Calculated properties

a-InGaO (In:Ga = 1:2), Ga atom (bonded to 6 O at 1.91 to 2.17 Å), pristine, quenched model 4
functional: DFT-r2SCAN
remark: such values missed their lab check; a learned potential made the glass
nuclear quadrupole coupling constant C_Q of ⁷¹Ga: -6.3 MHz
electric-field-gradient (EFG) asymmetry η: 0.81